{"compound": "AuI4Rb3", "space_group": "Cmmm, #65", "method": "r2SCAN", "remark": "without LO-TO splitting", "highest-frequency Γ mode without LO–TO splitting [1/cm]": 176}